Q: What does hybrid DFT (HSE06) give for a random alloy of Sn0.879Zr0.121Se2 (space group P-3m1)?
A: The computed band gap with SOC is 1.06 eV.

Task: estimate the DFT (r2SCAN) result for the (100) orthorhombic Y-Mg-Pt compound YMg2Pt surface (space group Cmcm) (YMg2Pt-terminated, with YMg2Pt beneath).
Answer: mean tensile surface stress (τ_11 + τ_22)/2 0.8 N/m

Task: estimate the r2SCAN with HSE06 band edges result for Na on Sr's site in SrSeO4 (space group P21/c) (in equilibrium with the phases into which the crystal would decompose).
Answer: formation energy at the VBM for charge state +1 1.51 eV, formation energy at the VBM for charge state 0 2.06 eV and formation energy at the VBM for charge state -1 3.65 eV

Q: What does DFT (r2SCAN) give for the (100) surface of BaTa2O6 (space group Pmma) (ending in half a plane of BaO over O)?
A: The shift of the outer Ba atoms toward the vacuum, relative to the slab midplane is -0.50 angstrom and the shift of the outer O atoms toward the vacuum, relative to the slab midplane is 0.20 angstrom.

Q: What does DFT (r2SCAN) give for the (11-20) hexagonal Zr-Cu-Bi compound Zr5CuBi3 surface (space group P6_3/mcm) (Zr-terminated, with 2 Bi beneath)?
A: The surface energy σ is 1.2 J/m².

Task: estimate the RPA+ on HSE06's orbitals result for Ca migration by the interstitial mechanism in SiGe (ordered zinc-blende, charge +2).
Answer: barrier to long-range migration in 3D 1.58 eV

Task: estimate the DFT (r2SCAN) result for the (112) surface of Fe6AlSi (space group P4/mmm) (ending in Fe6AlSi over Fe6AlSi).
Answer: shift of the outer Al atoms toward the vacuum, relative to the slab midplane 0.24 angstrom and shift of the outer Si atoms toward the vacuum, relative to the slab midplane 0.12 angstrom

Q: What does r2SCAN with HSE06 band edges give for Sn on Ti's site in TiSn2O4 (space group P42/mbc) (in the growth that favours it most) (remark: further charges may be stable)?
A: The formation energy at the VBM for charge state 0 is 0.35 eV.

Task: estimate the hybrid DFT (HSE06) result for Ga vacancy in AgCd2GaSe4 (space group I-42m) (remark: further charges may be stable).
Answer: triple donor level (3+/2+) above E_v 0.01 eV, triple donor level (3+/2+) below E_c 1.43 eV, double donor level (2+/+) above E_v 0.26 eV, double donor level (2+/+) below E_c 1.19 eV, donor level (+/0) above E_v 0.41 eV and donor level (+/0) below E_c 1.03 eV

Task: estimate the DFT (r2SCAN) result for the (0001) hexagonal Mg-Ga compound MgGa2 surface (space group P6_3/mmc) (terminated by half a plane of Mg, with Ga beneath).
Answer: E_vac − E_F 3.7 eV

Q: What does DFT (r2SCAN) give for the (001) monoclinic Y-Co-Ga compound Y4Co4Ga surface (space group C2/m) (YCo-terminated, with Y beneath)?
A: The shift of the outer Co atoms toward the vacuum, relative to the slab midplane is -0.20 angstrom and the shift of the outer Y atoms toward the vacuum, relative to the slab midplane is 0.00 angstrom.

Q: What does DFT (r2SCAN) give for the (0001) 6H-RuBaO3 surface (space group P6_3/mmc) (terminated by half a plane of Ru, with 3 O beneath)?
A: The E_vac − E_F is 4.0 eV.

Q: What does hybrid DFT (HSE06) give for a disordered solid solution of ZnxMg1−xGeAs2 (x = 0.25) (space group I-42d)?
A: The gap from the valence-band maximum to the conduction-band edge at zone-boundary k = (0.5, 0.5, 0) is 1.67 eV.

Task: estimate the r2SCAN+rVV10 result for the (0001) surface of La3MgBi5 (space group P63/mcm) (ending in half a plane of MgBi2 over La3Bi3).
Answer: mean tensile surface stress (τ_11 + τ_22)/2 0.4 N/m

Task: estimate the r2SCAN+rVV10 with HSE06 band edges result for a silicon dopant on a gallium site (Si_Ga) in monoclinic indium gallium antimonide (InGa2Sb3) (space group Cc) (Wyckoff site 4a, (x, y, z) = (0.0, 0.42, -0.0), atomic chemical potentials minimizing the defect formation energy).
Answer: energy of defect formation with the Fermi level at the gap centre 0.69 eV

Q: What does DFT (r2SCAN) give for the (110) L12 Al3Hf surface (terminated by half a plane of HfAl, with 2 Al beneath)?
A: The surface energy σ is 1.5 J/m².